1. a-InGaZnO (In:Ga:Zn = 4:2:3), O atom (bonded to 2 In and 1 Ga at 1.84 to 2.20 Å), pristine, quenched model 1: HSE06 on r2SCAN geometries (remark: such values missed their lab check; a learned potential made the glass) oxygen-17 quadrupolar coupling C_Q 5.65 MHz
2. CH3CHCH3* → CH3CCH3* + H* on the Si-terminated tetragonal WSi2(112) surface: r2SCAN+rVV10//rev-vdW-DF2 (remark: the same calculation in rev-vdW-DF2 missed its lab check; the barrier may be too low, as DFT didn't follow the whole path) activation energy from the adsorbed reactant 1.62 eV
3. a free-standing (-111) film of 5 cation layers cut from monoclinic (P21/c) HfO2, with 5 H2O taken up on each face per 44 Å² cell: r2SCAN+rVV10 (remark: not checked against measurements) avg. M–OH bond length (surface OH, bound to 2 cations) 2.16 Å, mean QTAIM charge of surface OH with 2 nearest-neighbour cations -0.69 e, mean Bader charge of surface H2O species with no bonded cation neighbors 0.00 e, ⟨dM–H2O⟩ for 1-coordinate surface H2O 2.32 Å, average Bader charge on surface H2O species coordinated to 1 metal atom 0.01 e
4. gaseous MoBr2(CO)2⁺, doublet, cation of: dibromodicarbonylmolybdenum: ωB97X-D3(BJ) minimum stockholder (Hirshfeld) spin population summed over C and O of one carbonyl ligand 0.02, maximum Hirshfeld spin on an individual carbonyl ligand 0.05
5. bare TiSi2 (C54) (001), reaction Mo(MeCp)(CO)2(NO) → Mo(MeCp)(CO)2* + NO* (Mo(MeCp)(CO)2(NO) = dicarbonyl(methylcyclopentadienyl)(nitrosyl)molybdenum), surface cell area 1.57 nm², p = 10 Pa: transition-state theory on optB88-vdW//r2SCAN+rVV10 (remark: r2SCAN+rVV10 missed its lab check on sticking probabilities; from a constrained structure, not a true saddle; the adsorbed molecule has a nearly broken bond; the slab has a lower form; with estimated vibrations) base-10 logarithm of the unimolecular rate constant from the adsorbed state in s⁻¹ at 250 °C 10.8
6. H-terminated Si(001)-(2×1) apart from the reaction site, with one subsurface P atom directly below the reaction site, reaction Ge2H6(g) → GeH3* + GeH3* (dissociative adsorption) at the two atoms of one dimer (bare Si and bare Si), slab model with a 2.36 nm² lateral cell: rev-vdW-DF2//r2SCAN+rVV10 (remark: r2SCAN+rVV10 missed its lab check on barriers; a lower path may exist) energy barrier measured from the adsorbed state 0.57 eV, transition-state energy relative to the separated reactants 0.14 eV, activation energy of the reverse reaction 1.74 eV, energetic span δE, max(Ej − Ei) with state j after state i 0.57 eV
7. gaseous TiCpBr2, name: dibromo(cyclopentadienyl)titanium: ωB97M-V without VV10//ωB97X-D3(BJ) μ 3.95 D
8. vacancy-compensated antipolar Pbca-HfO2 (12.5 cation% La, 6.25 cation% Ce, 3.12% of O sites vacant), relaxed lattice parameters and positions (zero stress), one Hf26La4Ce2O62 SQS, no configurational averaging: DFT-PBEsol (remark: not checked against measurements) shortest axis of the pseudocubic unit cell 5.103 Å, intermediate pseudocubic lattice parameter 5.165 Å, longest edge of the pseudocubic cell 5.275 Å
9. gallium nitride (P6_3mc), WZ, (0001)[1-100] shear loading, other σij = 0: DFT-r2SCAN interatomic distance of the most elongated Ga-N neighbor pair at 0% applied shear strain 1.955 Å, interatomic distance of the most elongated Ga-N neighbor pair at 1.4% applied shear strain 1.955 Å, interatomic distance of the most elongated Ga-N neighbor pair at 3.5% applied shear strain 1.956 Å, interatomic distance of the most elongated Ga-N neighbor pair at 7% applied shear strain 1.959 Å, interatomic distance of the most elongated Ga-N neighbor pair at 10.5% applied shear strain 1.965 Å, interatomic distance of the most elongated Ga-N neighbor pair at 14% applied shear strain 1.973 Å
10. gaseous Mo(C2H4)(CO), name: carbonyl(ethylene)molybdenum: ωB97M-V//ωB97X-D3(BJ) (remark: a ground state's spin is unsure) E(singlet) − E(quintet) 0.10 eV, triplet–quintet electronic energy gap, E(triplet) − E(quintet) 0.17 eV
11. CH3F* → CH3* + F* on the Si-terminated tetragonal MoSi2(112) surface: rev-vdW-DF2 (remark: this method missed its lab check; a structure isn't fully relaxed) activation energy from the adsorbed reactant 0.50 eV, energy of the activated complex relative to the reactant in the gas phase 0.27 eV
12. a-InGaZnO (In:Ga:Zn = 3:1:1), O atom (bonded to 2 In and 1 Zn; 3.92 Å from the defect) at an O vacancy holding one H (charge -1; as H on metal; the missing O was bonded to 2 In and 1 Zn; nearest metals Ga at 1.1 Å, Zn at 1.8 Å, Zn at 2.0 Å, In at 3.3 Å and Zn at 3.4 Å): HSE06 on r2SCAN geometries (remark: such values missed their lab check; a learned potential made the glass; it may ionize in a larger cell; metals trap two of the electrons, and in HSE06 such forms are almost never as stable as charge +1) oxygen-17 quadrupolar coupling C_Q 5.10 MHz